Relaxed structures from a DFT study of Mg on Si's site next to Sn on Si's site in SiO2 (P3221)

They can include metastable forms and reference structures, such as a clean host or a free molecule. Learned potentials proposed many of the starting structures, and made any amorphous part.

A periodic cell (MgO96Si46Sn, charge -1, net moment 1 μB), relaxed in HSE06:
144
Lattice="-12.4556 4.3147 0 -2.4911 -12.9442 0 7.4733 4.3147 10.9336" pbc="T T T"
Si -8.538 -6.371 0.033
Si -11.146 -2.087 0.02
Si -1.223 -2.052 0.018
O -4.746 -10.399 0.371
O -7.028 -6.128 0.562
O -2.218 -6.084 0.605
O -11.583 -5.821 0.671
O -9.738 -1.801 0.747
O -4.779 -1.804 0.696
O -12.266 2.524 0.74
O -7.25 2.469 0.684
O -1.659 -11.603 1.041
O -12.217 -2.545 1.127
O -7.253 -2.534 1.081
O -2.308 -2.521 1.121
O -9.758 1.766 1.084
O -4.728 1.821 1.094
O -4.621 -6.805 1.193
O -9.348 -6.87 1.334
Sn -3.44 -11.072 1.585
Si -6.095 -6.579 1.801
Si -1.201 -6.546 1.772
Si -8.646 -2.253 1.841
Si -3.742 -2.305 1.829
Si -11.151 2.093 1.822
Si -6.155 2.071 1.8
Si -10.864 -6.529 1.856
O -11.513 -7.908 2.449
O -1.764 0.355 2.439
O -6.595 -7.954 2.477
O -1.677 -7.869 2.546
O -4.223 -3.693 2.494
O -6.597 0.714 2.547
O -9.094 -3.6 2.595
O 0.833 -3.56 2.581
O -6.093 -5.435 2.948
O -1.071 -5.345 2.851
O -8.477 -1.073 2.927
O 1.502 -1.039 2.892
O -6.032 3.251 2.892
O -3.431 -9.789 3.015
O -3.692 -1.229 3.032
O -10.787 -5.556 3.163
Si -7.555 -8.613 3.595
Si -0.126 -4.306 3.636
Si -2.701 -0.108 3.647
Si -9.992 4.391 3.552
Si -2.562 -8.616 3.663
Si -9.96 -4.326 3.749
Si -5.142 -4.34 3.655
Si -7.546 0.023 3.652
O 1.502 1.187 4.24
O -3.577 -7.564 4.343
O -8.451 -7.479 4.304
O -8.489 1.133 4.34
O -3.572 1.085 4.302
O -10.972 -3.264 4.415
O -6.031 -3.216 4.393
O -1.055 -3.232 4.398
O 0.797 -5.062 4.718
O -4.161 3.6 4.721
O -9.115 3.675 4.712
O -1.591 -9.245 4.8
O -4.209 -5.049 4.764
O -6.625 -0.686 4.77
O -1.796 -0.742 4.826
O -8.968 -4.922 4.881
Si -3.715 2.225 5.438
Si -8.67 2.307 5.436
Si 1.325 2.273 5.425
Si -8.585 -6.374 5.47
Si -3.686 -6.407 5.453
Si 1.314 -6.382 5.478
Si -1.226 -2.077 5.511
Si -6.163 -2.045 5.505
O -2.232 -6.138 6.085
O -7.173 -6.196 6.21
O -9.727 -1.762 6.173
O -4.741 -1.791 6.224
O 0.187 -1.727 6.199
O -2.308 2.456 6.188
O 2.723 2.463 6.195
O -7.277 2.57 6.194
O 2.672 -2.473 6.505
O -4.811 1.785 6.538
O 0.203 1.766 6.476
O -7.215 6.062 6.516
O -4.689 -6.894 6.617
O 0.248 -6.815 6.61
O -2.262 -2.583 6.638
O -7.249 -2.46 6.62
Si -6.114 -6.656 7.328
Si -1.203 -6.551 7.253
Si -3.683 -2.293 7.34
Si -8.672 -2.175 7.329
Si 1.288 -2.209 7.278
Si -1.187 2.016 7.26
Si 3.838 2.007 7.26
Si -6.211 2.063 7.297
O -1.679 -7.898 7.994
O 3.301 -7.854 8.048
O -4.194 -3.665 8.001
O 0.782 -3.577 7.961
O -6.711 0.723 8.019
O -1.635 0.662 8.019
O 3.374 0.66 8.012
O -4.117 4.925 8.023
O -1.149 -5.334 8.306
O 3.841 -5.291 8.388
O 1.464 -1.075 8.41
O -6.043 3.221 8.411
O -1.013 3.197 8.352
O 4.006 3.173 8.352
O -6.004 -5.526 8.454
O -3.508 -1.143 8.469
Si -0.186 -4.277 9.045
Si 2.358 -8.628 9.097
Si -5.151 -4.337 9.134
Si 2.376 0.044 9.124
Si -5.096 4.295 9.139
Si -0.133 4.33 9.086
Si 4.724 -4.169 9.169
Si -2.551 -0.036 9.162
O 3.739 -2.945 9.628
O -6.13 -3.205 9.689
O 1.411 1.194 9.719
O 1.285 -7.621 9.756
O -1.084 -3.184 9.805
O -3.495 1.091 9.825
O -6.02 5.431 9.824
O -1.097 5.422 9.775
O 0.707 -5.055 10.124
O 0.782 3.666 10.241
O -4.182 -4.996 10.255
O -1.583 -0.689 10.276
O -4.182 3.593 10.264
O 5.765 3.64 10.253
O 3.234 -0.543 10.358
O -7.005 -0.382 10.451
Si 1.24 -6.4 10.814
Mg -5.719 -1.678 10.755
Si 3.781 -1.965 10.908
Si 1.276 2.283 10.903
Si -1.212 6.566 10.915

A periodic cell (MgO96Si46Sn, charge -2), relaxed in HSE06:
144
Lattice="-12.4556 4.3147 0 -2.4911 -12.9442 0 7.4733 4.3147 10.9336" pbc="T T T"
Si -6.077 -10.667 0.023
Si -11.222 -2.13 0
Si -8.657 2.256 0.045
Si -8.608 -6.398 0.069
Mg -13.697 -6.011 0.095
O -11.848 -6.161 0.47
O -2.312 -6.041 0.633
O -4.672 -10.378 0.72
O -7.141 -6.072 0.668
O -9.813 -1.82 0.727
O -4.785 -1.837 0.716
O -7.189 2.417 0.693
O -12.212 2.461 0.681
O -4.714 -6.835 1.126
O -12.3 -2.566 1.112
O -7.294 -2.503 1.087
O -2.274 -2.512 1.101
O -4.675 1.796 1.123
O -9.705 1.712 1.155
O -9.5 -6.881 1.315
O -2.183 -11.053 1.561
Si -11.059 -6.584 1.743
Si -6.135 -6.564 1.828
Si -1.292 -6.59 1.76
Si -3.695 -2.277 1.828
Si -8.707 -2.243 1.818
Si -11.141 2.031 1.812
Si -6.111 2.017 1.807
Si -3.67 -10.832 1.938
O -11.616 -7.912 2.511
O -6.657 -7.914 2.537
O -1.832 -7.906 2.508
O 0.82 -3.646 2.517
O -6.592 0.658 2.527
O -1.868 0.764 2.534
O -9.139 -3.599 2.556
O -4.159 -3.634 2.566
O -10.998 -5.435 2.922
O -1.094 -5.423 2.88
O -8.549 -1.059 2.902
O 1.429 -1.095 2.892
O -6.008 3.181 2.914
O -6.022 -5.416 2.961
O -3.591 -1.135 2.96
O -3.795 -9.657 3.085
Si -7.58 -8.657 3.632
Si -10.068 -4.356 3.64
Si -0.127 -4.362 3.605
Si -7.59 0.018 3.62
Si -10.105 4.359 3.576
Si -2.719 -8.615 3.659
Si -5.11 -4.305 3.687
Si -2.668 -0.01 3.663
O -1.026 -3.241 4.331
O -8.516 1.142 4.305
O -8.56 -7.61 4.36
O -3.563 -7.474 4.424
O -10.982 -3.274 4.411
O -6.058 -3.197 4.375
O 1.412 1.097 4.355
O -3.617 0.999 4.487
O -1.722 -9.318 4.73
O -9.09 -5.055 4.719
O 0.809 -5.077 4.708
O -6.681 -0.679 4.743
O -1.622 -0.703 4.681
O -9.197 3.646 4.712
O -4.147 3.576 4.734
O -4.208 -4.986 4.836
Si -8.671 -6.425 5.444
Si -1.145 -2.051 5.413
Si -8.674 2.309 5.414
Si 1.259 2.268 5.441
Si 1.32 -6.396 5.482
Si -3.715 -6.344 5.55
Si -6.177 -2.015 5.48
Si -3.722 2.233 5.518
O -7.238 -6.219 6.139
O 0.269 -1.788 6.139
O -4.73 -1.72 6.119
O -7.248 2.642 6.082
O -2.287 -6.067 6.244
O -9.739 -1.763 6.209
O 2.67 2.544 6.179
O -2.312 2.488 6.252
O -2.223 -2.477 6.513
O 0.215 -6.833 6.576
O 2.739 -2.491 6.55
O -7.247 -2.428 6.606
O -4.818 1.846 6.631
O 0.193 1.803 6.566
O -7.283 6.124 6.554
O -4.77 -6.865 6.653
Si -3.659 -2.264 7.212
Si -6.242 -6.731 7.31
Si -1.185 -6.549 7.315
Si 1.328 -2.224 7.279
Si -1.203 2.043 7.334
Si -6.285 2.077 7.252
Si 3.765 2.101 7.277
Si -8.653 -2.173 7.363
O -4.113 -3.683 7.773
O -6.888 0.713 7.809
O -4.264 4.778 7.866
O -1.67 -7.914 8.021
O 3.313 -7.899 7.977
O 0.827 -3.57 8.007
O 3.305 0.751 8.028
O -1.643 0.684 8.074
O -0.997 -5.405 8.429
O -3.499 -1.142 8.364
O 1.442 -1.041 8.372
O -1.035 3.22 8.429
O 3.927 3.273 8.371
O -6.262 -5.743 8.548
O 3.812 -5.323 8.466
O -6.198 3.154 8.454
Si 2.412 -8.608 9.1
Si -0.065 -4.301 9.138
Si 4.712 -4.116 9.115
Si -2.603 -0.068 9.149
Si 2.327 0.078 9.12
Si -5.171 4.221 9.084
Si -0.133 4.354 9.131
Sn -5.36 -4.148 9.2
O -6.62 -2.834 9.532
O 3.676 -2.909 9.564
O 1.351 1.206 9.74
O 1.491 -7.523 9.848
O -3.557 1.029 9.836
O -6.043 5.368 9.805
O -1.092 5.457 9.799
O -1.015 -3.237 9.877
O 0.885 -5.003 10.231
O -4.221 3.534 10.191
O 5.814 3.572 10.185
O -1.667 -0.748 10.271
O 3.175 -0.529 10.35
O 0.797 3.695 10.28
O -6.859 -0.064 10.364
O -4.12 -4.946 10.455
Si 3.721 -1.969 10.873
Si 6.289 2.222 10.909
Si 1.26 2.294 10.928

A periodic cell (MgO96Si46Sn, charge -1, net moment 1 μB), relaxed in DD-r2SCAN (41.7% exact exchange):
144
Lattice="-12.2604 4.2471 0 -2.4521 -12.7414 0 7.3562 4.2471 10.7833" pbc="T T T"
Si -3.626 -6.225 0.046
Si -10.9 -2 0.001
Si -1.139 -1.97 0.007
Si -8.452 -6.277 0.064
O -4.772 -10.067 0.244
O -6.922 -6.142 0.537
O -2.135 -6.064 0.604
O -9.459 -1.79 0.649
O -4.632 -1.73 0.642
O -7.089 2.49 0.615
O -12.011 2.544 0.743
O -11.479 -5.751 0.764
O -1.594 -11.587 1.073
O -2.204 -2.483 1.087
O -9.537 1.814 1.079
O -4.655 1.787 1.124
O -7.042 -2.5 1.151
O -11.921 -2.376 1.162
Sn -3.324 -10.657 1.285
O -4.533 -6.702 1.275
O -9.223 -6.744 1.382
Si -6.024 -6.508 1.816
Si -1.108 -6.404 1.786
Si -8.474 -2.254 1.82
Si -3.623 -2.232 1.782
Si -6.088 2.042 1.778
Si -10.924 2.07 1.818
Si -10.725 -6.451 1.921
O -1.817 0.633 2.205
O -4.148 -3.599 2.429
O -11.316 -7.841 2.507
O -6.507 -7.849 2.54
O -8.996 -3.588 2.524
O -11.401 0.697 2.484
O -6.59 0.692 2.468
O -1.474 -7.739 2.559
O -1.103 -5.196 2.836
O -3.235 -9.613 2.86
O -6.054 -5.308 2.882
O -8.391 -1.11 2.935
O -3.533 -1.145 2.948
O -5.995 3.182 2.897
O 1.517 -1.098 2.98
O -10.68 -5.478 3.208
Si -2.608 0.076 3.453
Si -7.516 -8.48 3.616
Si -2.451 -8.462 3.589
Si -5.083 -4.232 3.565
Si -0.137 -4.161 3.573
Si -7.49 0.024 3.608
Si -9.81 4.276 3.629
Si -9.859 -4.226 3.717
O -3.515 -7.405 4.139
O -8.418 -7.317 4.239
O -1.013 -3.004 4.232
O -3.565 1.132 4.207
O -10.849 -3.125 4.319
O -5.944 -3.093 4.274
O -8.427 1.126 4.281
O 1.499 1.159 4.254
O -1.618 -0.5 4.592
O -4.18 -4.946 4.676
O 0.711 -4.893 4.712
O -6.559 -0.615 4.74
O -1.598 -9.086 4.799
O -4.26 3.547 4.808
O -8.941 3.606 4.816
O -8.887 -4.78 4.869
Si -3.63 -6.311 5.289
Si -1.157 -1.837 5.321
Si -8.477 -6.229 5.411
Si 1.256 -6.217 5.413
Si -6.088 -1.984 5.422
Si -3.723 2.164 5.422
Si 1.302 2.247 5.411
Si -8.558 2.191 5.471
O -2.176 -6.083 5.899
O -7.028 -6.08 6.049
O -9.584 -1.687 6.069
O 0.236 -1.576 6.059
O -2.301 2.405 6.113
O -4.701 -1.726 6.163
O 2.694 2.448 6.164
O -7.196 2.258 6.297
O -4.594 -6.882 6.427
O -2.198 -2.308 6.434
O -7.171 -2.468 6.487
O 2.576 -2.538 6.495
O 0.2 1.741 6.46
O -7.072 5.991 6.507
O 0.247 -6.677 6.57
O -4.728 1.618 6.561
Si -5.994 -6.612 7.142
Si -1.238 -6.485 7.125
Si -3.597 -2.255 7.195
Si -8.57 -2.202 7.199
Si 1.187 -2.192 7.189
Si 3.772 1.93 7.217
Si -1.207 1.957 7.189
Si -6.091 1.852 7.385
O -3.953 -3.726 7.7
O -1.704 -7.844 7.824
O 0.55 -3.524 7.792
O -4.101 4.785 7.792
O 3.143 -7.803 7.856
O -1.659 0.592 7.9
O 3.289 0.556 7.878
O -1.319 -5.289 8.182
O -5.814 -5.525 8.274
O 3.762 -5.306 8.303
O -6.491 0.557 8.263
O -1.074 3.101 8.305
O -3.479 -1.215 8.431
O 1.387 -1.131 8.37
O 3.902 3.011 8.381
O -5.941 3.084 8.404
Si -4.992 -4.264 8.832
Si -0.384 -4.213 8.895
Si 2.275 -8.516 8.991
Si 2.317 -0.011 9.022
Si -4.995 4.227 8.992
Si -0.172 4.245 8.963
Si -2.551 -0.062 9.066
Si 4.588 -4.297 9.222
O -5.941 -3.103 9.228
O 1.214 -7.501 9.617
O 3.671 -3.044 9.639
O 1.399 1.158 9.612
O -1.088 5.378 9.61
O -1.237 -3.107 9.662
O -3.492 1.079 9.687
O -5.863 5.401 9.654
O 0.49 -4.983 9.967
O -4.095 -4.843 10.054
O -4.021 3.607 10.1
O 0.744 3.61 10.115
O 5.719 3.654 10.125
O -1.589 -0.642 10.21
O 3.198 -0.595 10.226
Mg -5.555 -1.83 10.496
Si 1.125 -6.272 10.641
O 5.104 -5.026 10.555
Si -1.168 6.537 10.72
Si 1.293 2.26 10.771

A periodic cell (MgO96Si46Sn, charge -2), relaxed in DD-r2SCAN (41.7% exact exchange):
144
Lattice="-12.2604 4.2471 0 -2.4521 -12.7414 0 7.3562 4.2471 10.7833" pbc="T T T"
Si -5.957 -10.486 0.031
Si -8.497 2.245 0.048
Si -8.464 -6.286 0.065
Mg -13.469 -5.891 0.104
O -11.63 -6.063 0.438
O -6.993 -5.991 0.632
O -2.235 -5.923 0.608
O -11.954 2.411 0.64
O -7.02 2.406 0.643
O -4.541 -10.237 0.692
O -9.604 -1.801 0.682
O -4.65 -1.796 0.669
O -4.596 -6.741 1.129
O -12.066 -2.527 1.122
O -7.118 -2.466 1.113
O -2.179 -2.479 1.122
O -4.553 1.756 1.144
O -9.485 1.675 1.182
O -9.326 -6.781 1.312
O -2.091 -10.903 1.571
Si -10.881 -6.508 1.715
Si -1.258 -6.505 1.737
Si -6.023 -6.495 1.798
Si -3.612 -2.264 1.8
Si -8.546 -2.244 1.794
Si -10.933 1.965 1.794
Si -5.999 1.961 1.779
Si -3.577 -10.706 1.916
O -11.45 -7.835 2.441
O -1.82 -7.82 2.443
O -11.452 0.602 2.448
O -6.525 0.602 2.435
O -6.562 -7.845 2.463
O -9.002 -3.607 2.474
O -4.109 -3.619 2.487
O -1.814 0.684 2.47
O -10.853 -5.392 2.909
O -5.941 -5.38 2.949
O -1.089 -5.38 2.885
O -8.434 -1.102 2.911
O 1.398 -1.131 2.9
O -5.927 3.078 2.92
O -3.543 -1.159 2.955
O -3.733 -9.563 3.071
Si -9.959 4.281 3.535
Si -7.481 -8.526 3.583
Si -2.688 -8.49 3.612
Si -9.934 -4.293 3.583
Si -0.138 -4.294 3.56
Si -5.043 -4.248 3.629
Si -7.488 0.007 3.566
Si -2.64 -0.014 3.616
O -1.024 -3.138 4.217
O -8.399 1.146 4.216
O -8.448 -7.45 4.254
O -3.531 -7.34 4.336
O -10.825 -3.169 4.29
O -5.976 -3.123 4.278
O 1.378 1.098 4.285
O -3.579 1.042 4.362
O -1.695 -9.141 4.698
O -8.981 -4.94 4.698
O 0.775 -4.947 4.701
O -1.634 -0.652 4.69
O -6.567 -0.629 4.699
O -9.044 3.622 4.683
O -4.101 3.571 4.719
O -4.142 -4.878 4.789
Si -1.11 -2.006 5.345
Si -8.51 2.283 5.342
Si -8.514 -6.308 5.367
Si 1.325 -6.275 5.405
Si -6.049 -1.967 5.396
Si -3.639 2.221 5.439
Si 1.272 2.25 5.377
Si -3.631 -6.23 5.472
O -7.065 -6.126 6.003
O 0.316 -1.769 6.022
O -4.589 -1.706 5.989
O -7.072 2.577 5.971
O -2.189 -5.978 6.116
O -9.524 -1.741 6.086
O -2.212 2.446 6.12
O 2.7 2.508 6.059
O 0.275 -6.746 6.521
O -2.129 -2.482 6.467
O 2.751 -2.453 6.497
O -7.07 -2.385 6.546
O 0.258 1.785 6.531
O -7.1 6.012 6.511
O -4.638 -6.749 6.603
O -4.677 1.797 6.576
Si -3.577 -2.265 7.11
Si -6.121 -6.633 7.202
Si -1.138 -6.48 7.212
Si 1.329 -2.215 7.183
Si -6.149 2.014 7.157
Si -1.159 1.992 7.236
Si 3.74 2.042 7.183
Si -8.486 -2.153 7.264
O -4.082 -3.66 7.65
O -6.763 0.662 7.696
O -4.194 4.685 7.736
O -8.994 -3.558 7.842
O -1.659 -7.84 7.87
O 0.812 -3.56 7.871
O -1.626 0.632 7.926
O 3.242 0.695 7.884
O -3.454 -1.169 8.272
O 1.393 -1.059 8.291
O 3.869 3.18 8.298
O -6.197 -5.655 8.431
O -0.983 -5.374 8.351
O 3.732 -5.253 8.369
O -6.097 3.074 8.358
O -1.049 3.136 8.355
Si 2.375 -8.471 8.981
Si -0.075 -4.243 9.019
Si 4.628 -4.052 8.993
Si -2.577 -0.073 9.02
Si 2.273 0.072 8.996
Si -5.095 4.161 8.958
Si -0.149 4.284 9.006
Sn -5.311 -4.074 9.082
O -6.546 -2.752 9.399
O 3.617 -2.833 9.41
O 1.322 1.22 9.581
O -5.964 5.318 9.636
O -1.081 5.413 9.636
O 1.459 -7.368 9.679
O -1.021 -3.16 9.705
O -3.519 1.044 9.661
O 0.865 -4.887 10.14
O -4.157 3.52 10.084
O 5.729 3.559 10.09
O -1.648 -0.701 10.16
O 3.114 -0.494 10.233
O 0.772 3.671 10.169
O -4.095 -4.843 10.346
O -6.771 -0.028 10.254
Si 3.684 -1.921 10.724
Si -3.67 2.167 10.781
Si 6.222 2.204 10.763
Si 1.267 2.28 10.78

A periodic cell (MgO96Si46Sn, charge -1, net moment 1 μB), relaxed in r2SCAN:
144
Lattice="-12.2978 4.2601 0 -2.4596 -12.7802 0 7.3787 4.2601 10.8319" pbc="T T T"
Si -8.428 -6.26 0.045
Si -10.988 -2.02 0.014
Si -1.193 -2.001 0.011
O -4.633 -10.242 0.338
O -6.896 -6.053 0.527
O -2.14 -5.99 0.562
O -11.391 -5.745 0.643
O -4.642 -1.754 0.645
O -7.088 2.465 0.619
O -9.538 -1.763 0.669
O -12.039 2.502 0.661
O -13.87 -7.223 1.028
O -7.083 -2.512 1.146
O -9.56 1.73 1.135
O -4.515 -6.737 1.227
O -11.999 -2.494 1.173
O -2.208 -2.518 1.162
O -4.605 1.78 1.159
O -9.187 -6.788 1.372
Sn -3.35 -10.953 1.571
Si -6.01 -6.532 1.795
Si -1.179 -6.496 1.761
Si -8.525 -2.26 1.824
Si -3.669 -2.298 1.817
Si -10.997 2.033 1.802
Si -6.069 2.016 1.792
Si -10.725 -6.48 1.851
O -11.372 -7.882 2.394
O -6.535 -7.919 2.429
O -4.194 -3.696 2.428
O -1.744 0.292 2.384
O -1.672 -7.857 2.461
O -9.025 -3.631 2.501
O 0.78 -3.589 2.487
O -6.567 0.637 2.465
O -1.126 -5.345 2.904
O 1.435 -1.081 2.926
O -6.013 3.157 2.935
O -6.055 -5.416 2.974
O -8.438 -1.125 2.97
O -3.455 -9.714 3.055
O -3.669 -1.256 3.056
O -10.727 -5.532 3.183
Si -9.904 4.332 3.527
Si -7.507 -8.503 3.582
Si -2.574 -8.508 3.629
Si -5.114 -4.277 3.625
Si -0.181 -4.245 3.604
Si -2.69 -0.091 3.616
Si -7.51 0.021 3.623
Si -9.899 -4.269 3.706
O 1.434 1.229 4.143
O -3.57 -7.394 4.24
O -8.406 -7.334 4.233
O -3.577 1.128 4.202
O -8.455 1.171 4.245
O -10.904 -3.155 4.302
O -6.015 -3.119 4.298
O -1.112 -3.116 4.283
O -9.044 3.694 4.748
O -1.609 -9.066 4.814
O -4.179 -4.904 4.787
O 0.743 -4.909 4.75
O -6.582 -0.604 4.789
O -4.151 3.619 4.76
O -8.911 -4.796 4.879
O -1.801 -0.645 4.853
Si -3.621 -6.284 5.405
Si 1.3 -6.26 5.425
Si -8.469 -6.25 5.428
Si -3.657 2.22 5.395
Si -8.555 2.302 5.399
Si 1.323 2.276 5.377
Si -6.083 -1.986 5.458
Si -1.204 -2.01 5.458
O -2.14 -6.04 5.99
O -9.54 -1.73 6.046
O -7.009 -6.074 6.08
O -4.627 -1.752 6.119
O 0.25 -1.708 6.081
O -2.211 2.438 6.074
O -7.113 2.532 6.077
O 2.764 2.453 6.074
O 2.706 -2.464 6.529
O -4.68 1.722 6.547
O 0.273 1.725 6.484
O -7.047 5.996 6.549
O -4.565 -6.82 6.603
O 0.309 -6.735 6.611
O -2.175 -2.558 6.63
O -7.102 -2.447 6.621
Si -6.029 -6.606 7.244
Si -1.174 -6.505 7.197
Si 1.275 -2.219 7.223
Si -6.121 1.984 7.233
Si -1.159 1.953 7.198
Si 3.796 1.955 7.207
Si -3.631 -2.294 7.273
Si -8.564 -2.187 7.258
O 0.727 -3.6 7.849
O -1.682 -7.884 7.859
O 3.208 -7.835 7.902
O -4.181 -3.689 7.864
O -6.671 0.629 7.892
O -1.652 0.577 7.888
O 3.288 0.578 7.877
O -4.121 4.791 7.854
O -1.187 -5.342 8.316
O -1.056 3.093 8.346
O -5.979 -5.532 8.436
O 3.717 -5.291 8.369
O 1.37 -1.109 8.393
O -6.021 3.106 8.397
O 3.871 3.073 8.364
O -3.52 -1.192 8.461
Si 2.271 -8.519 9.022
Si -5.129 -4.3 9.04
Si -0.235 -4.227 8.987
Si 2.303 0.034 9.042
Si -5.075 4.237 9.037
Si -0.167 4.265 9.007
Si 4.618 -4.142 9.089
Si -2.557 -0.042 9.087
O -6.111 -3.13 9.525
O 3.65 -2.891 9.515
O 1.217 -7.458 9.628
O 1.358 1.221 9.598
O -1.122 5.406 9.633
O -1.141 -3.09 9.678
O -3.507 1.118 9.688
O -5.995 5.41 9.666
O 0.661 -4.91 10.129
O -4.164 -4.871 10.211
O -1.567 -0.607 10.233
O -4.138 3.621 10.2
O 0.747 3.677 10.206
O 5.661 3.656 10.21
O 3.176 -0.498 10.294
O 5.369 -4.606 10.387
Mg -5.628 -1.641 10.634
Si 1.237 -6.28 10.741
Si 3.743 -1.927 10.811
Si 1.284 2.284 10.816
Si -1.178 6.514 10.816

A periodic cell (MgO96Si46Sn, charge -1, net moment 1 μB), relaxed in HSEsol:
144
Lattice="-12.3311 4.2716 0 -2.4662 -12.8149 0 7.3987 4.2716 10.8366" pbc="T T T"
Si -8.453 -6.295 0.042
Si -11.024 -2.038 0.023
Si -1.202 -2.014 0.015
O -4.675 -10.299 0.331
O -6.93 -6.08 0.533
O -2.166 -6.018 0.576
O -11.427 -5.765 0.644
O -7.142 2.451 0.645
O -9.595 -1.773 0.703
O -4.69 -1.771 0.66
O -12.104 2.505 0.697
O -13.928 -7.254 0.997
O -7.135 -2.515 1.115
O -2.247 -2.509 1.138
O -9.622 1.734 1.111
O -4.649 1.793 1.129
O -4.546 -6.741 1.216
O -12.059 -2.498 1.156
O -9.222 -6.802 1.361
Sn -3.365 -10.977 1.528
Si -10.749 -6.481 1.847
Si -6.032 -6.532 1.791
Si -1.186 -6.489 1.763
Si -8.551 -2.25 1.827
Si -3.691 -2.288 1.813
Si -6.092 2.035 1.79
Si -11.033 2.056 1.808
O -11.399 -7.865 2.411
O -6.54 -7.907 2.448
O -1.737 0.339 2.391
O -1.664 -7.825 2.5
O -4.198 -3.672 2.451
O -9.031 -3.605 2.535
O 0.796 -3.557 2.53
O -6.563 0.673 2.5
O -6.061 -5.399 2.943
O -1.107 -5.313 2.867
O -8.426 -1.101 2.943
O 1.469 -1.056 2.901
O -6.006 3.195 2.9
O -3.403 -9.73 2.984
O -3.661 -1.226 3.022
O -10.723 -5.524 3.162
Si -9.907 4.345 3.529
Si -7.51 -8.524 3.575
Si -2.561 -8.54 3.621
Si -5.113 -4.291 3.622
Si -0.165 -4.252 3.612
Si -2.68 -0.084 3.604
Si -7.505 0.022 3.627
Si -9.899 -4.279 3.713
O -8.403 -7.369 4.244
O -3.562 1.114 4.222
O 1.466 1.203 4.176
O -3.577 -7.471 4.268
O -10.904 -3.191 4.335
O -6 -3.154 4.333
O -1.09 -3.153 4.329
O -8.448 1.147 4.276
O -4.182 -4.97 4.746
O 0.752 -4.964 4.722
O -4.159 3.598 4.731
O -9.04 3.671 4.716
O -1.606 -9.127 4.788
O -1.797 -0.679 4.817
O -6.587 -0.641 4.769
O -8.917 -4.836 4.866
Si -8.501 -6.285 5.426
Si -3.646 -6.335 5.397
Si 1.295 -6.296 5.43
Si -3.682 2.213 5.395
Si -8.588 2.291 5.403
Si 1.313 2.263 5.381
Si -6.106 -2.008 5.465
Si -1.222 -2.023 5.467
O -2.179 -6.084 5.995
O -7.067 -6.11 6.117
O -9.602 -1.739 6.081
O 0.206 -1.7 6.123
O -2.259 2.435 6.106
O 2.727 2.447 6.114
O -7.179 2.515 6.131
O -4.674 -1.761 6.154
O 2.663 -2.461 6.491
O -4.734 1.734 6.518
O 0.23 1.734 6.455
O -7.108 6.003 6.505
O -4.611 -6.827 6.586
O 0.276 -6.752 6.589
O -2.22 -2.548 6.616
O -7.154 -2.446 6.6
Si -1.192 -6.511 7.189
Si 1.263 -2.207 7.226
Si -1.177 1.971 7.2
Si 3.799 1.964 7.205
Si -6.053 -6.603 7.257
Si -3.655 -2.282 7.289
Si -8.595 -2.174 7.264
Si -6.143 2 7.252
O -1.684 -7.869 7.888
O 3.227 -7.816 7.941
O -4.192 -3.656 7.914
O 0.732 -3.578 7.869
O -1.65 0.612 7.922
O 3.311 0.604 7.906
O -4.108 4.841 7.902
O -6.652 0.661 7.964
O -1.183 -5.322 8.27
O 3.757 -5.271 8.345
O -1.038 3.126 8.319
O 3.925 3.094 8.334
O -5.979 -5.507 8.416
O -3.515 -1.164 8.448
O 1.405 -1.098 8.38
O -6.007 3.147 8.376
Si 2.297 -8.546 9.025
Si -0.228 -4.242 8.976
Si 2.326 0.034 9.048
Si -0.158 4.279 9.008
Si -5.137 -4.299 9.066
Si 4.642 -4.151 9.112
Si -2.551 -0.04 9.097
Si -5.067 4.253 9.052
O 3.677 -2.908 9.538
O 1.226 -7.523 9.648
O -6.118 -3.158 9.596
O 1.378 1.205 9.616
O -1.124 -3.129 9.703
O -3.492 1.102 9.724
O -5.985 5.407 9.701
O -1.112 5.395 9.659
O 0.664 -4.974 10.081
O -4.169 -4.917 10.201
O -1.569 -0.646 10.218
O -4.143 3.601 10.194
O 5.689 3.642 10.195
O 0.752 3.657 10.183
O 3.19 -0.518 10.289
O 5.348 -4.665 10.412
Mg -5.64 -1.64 10.647
Si 1.225 -6.325 10.728
Si 3.747 -1.938 10.819
Si 1.275 2.276 10.813
Si -1.194 6.513 10.821
